DFT (r2SCAN) run on rubidium silver bismuth fluoride RbAg7Bi8F32 [No. 123], (101) slab finished: specific surface energy = 0.32 J m⁻²
DFT (r2SCAN) run on lithium gallium aluminum oxide Li4GaAl3O8 [No. 166], neutral gallium vacancy, μ_Ga at the Ga-rich limit finished: formation energy = 9.20 eV
hybrid DFT (HSE06) run on lithium beryllium indium telluride LiBe2InTe4 [No. 7] finished: cell volume per atom = 27.0 Å^3/atom
r2SCAN+rVV10 run on CsCa2NH2(01-12) surface [No. 164] finished: specific surface energy = 0.42 J m⁻²